Calculated properties

With HSE06-D3(BJ)//r²SCAN+rVV10, we obtain for the etch step (*O)3Si(CH3) + HCl(g) → (*O)2SiCl(CH3) + *OH (HCl breaking the Si-O back bond) on a-SiO2 with 4.1 Si-CH3 groups/nm² (at the Si that starts bonded to O at 1.61, O at 1.64, O at 1.66 and C at 1.84 Å, whose 1.66 Å bond breaks, 1.45 nm² cell) (remark: not checked against measurements; one patch of a glass that a learned potential made; one site of one small amorphous model) an adsorption energy before reaction (negative if bound) of -0.40 eV and a reaction energy (from the separated reactants to the product, at the best site found) of -1.23 eV.

Calculations on the etch step (*Ge)(*Si)SiF2 + HF(g) → (*Si)SiF3 + *GeH (HF breaking the Si-Ge back bond; once the site has reacted with 1 HF) on Si0.5Ge0.5(100)-(2×1), with one H on each dimer atom (at a site where one Si atom starts bonded to F at 1.60, F at 1.60, Si at 2.35, Ge at 2.38 Å, 1.22 nm² cell) with ωB97M-V//r²SCAN+rVV10 (remark: not checked against measurements; one random arrangement of the alloy) yield an adsorption energy before reaction (negative if bound) of -0.17 eV and a reaction energy (from the separated reactants to the product) of -1.13 eV.

Calculations on the etch step (*Si)2(*SiBr)SiBr + H(g) → Si-H-Si, with the radical bridging the two atoms whose bond has parted (H• breaking the Si-Si back bond) on Si(100)-(2×1) surface with every surface dimer terminated by one Br per atom (1.18 nm² cell) with HSE06-D3(BJ)//r²SCAN+rVV10 with a CCSD(T) cluster correction (remark: not checked against measurements) yield an adsorption energy before reaction (negative if bound) of -0.02 eV and a reaction energy (from the separated reactants to the product) of -0.57 eV.

Calculations on the reaction GeCl2(g) + H* → GeHCl2* (insertion in a surface bond) at a surface Ge atom on Ge(110)-H surface (1.36 nm² cell) with ωB97M-V//r²SCAN+rVV10 with a CCSD(T) cluster correction (remark: not checked against measurements) yield an adsorption energy before reaction (negative if bound) of -0.48 eV and a reaction energy (from the separated reactants to the product) of -1.09 eV.

With HSE06-D3(BJ)//r²SCAN+rVV10, we obtain for the reaction N-H* + SiMe2(NMe2)2 → N-SiMe(NMe2)2* + CH4 (first ligand exchange) on β-Si3N4(0001) substrate with reactive-site densities of 6.0 NH2/nm² and 6.0 NH/nm² (1.50 nm² cell) (remark: not checked against measurements) an adsorption energy before reaction (negative if bound) of -0.65 eV, a reaction energy (from the separated reactants to the separated products) of -1.18 eV, a reaction energy (from the separated reactants to the adsorbed products, before desorption) of -1.38 eV and a desorption energy of the gaseous product of 0.21 eV.

Calculations on the reaction O-Hf(C5H5)(NMe2)2* + O3 → O-Hf(C5H5)(NMe2)(NMeCH2-OOOH)* (oxidant's insertion; following O-H* + HfCp(NMe2)3 → O-Hf(C5H5)(NMe2)2* + HNMe2; the grafted Hf is bonded to two O of the surface) on hydroxylated monoclinic HfO2(-111) with 2.3 terminal and 2.3 bridging OH/nm² (1.31 nm² cell) with HSE06-D3(BJ)//r²SCAN+rVV10 (remark: not checked against measurements; an electron probably moves on adsorption; the surface has already gained unpaired spins) yield an adsorption energy before reaction (negative if bound) of -1.10 eV.